Simulation summary

Crystal & System & Functional & Si-C distance at the transition state (a bond that the reaction breaks) [Å] & Lower bound on the transition state's imaginary frequency [cm-1] & Zero-point correction to the activation barrier [eV] \\
\hline
clean Mo(110) surface & reaction C3H10NSi* → CH3* + C2H7NSi* at a full inhibitor layer of hexamethyldisilazane (bound by SiMe3(NHSiMe3) → SiC3H10N* + SiC3H9*; 1.3 per nm²), 1.54 nm² cell & r2SCAN+rVV10 & 2.15 & 333 & -0.08 \\